Simulation summary

Q: What does r²SCAN give for a single tin impurity atom in cubic TaW7 [Im-3m] (remark: it replaces W; with a chemical potential of 0.0 eV for the replaced atom)?
A: The solution energy referenced to the solute's elemental chemical potential is 1.82 eV.